- L12 LaSn3 (Pm-3m): r2SCAN net magnetization 0.0 Bohr magnetons per atom
- trigonal CuBe₂Ta₃N₃ (P3m1, #156): r2SCAN net magnetization 0.0 Bohr magnetons per atom
- FeNiSb2 (P-3m1): r2SCAN net magnetization 0.0 Bohr magnetons per atom
- In2Se3 (Cc): r2SCAN+rVV10 net magnetization 0.0 Bohr magnetons per atom
- SrPdCd2 (Cmcm): r2SCAN net magnetization 0.0 Bohr magnetons per atom
- cubic Ca₃In (Fm-3m, #225): r2SCAN (remark: the magnetic order is undecided) net magnetization 0.0 Bohr magnetons per atom
- tetragonal KAlTe₂ (I4/mcm, #140): r2SCAN+rVV10 net magnetization 0.0 Bohr magnetons per atom
- cubic MgGa (Pm-3m, #221): r2SCAN net magnetization 0.0 Bohr magnetons per atom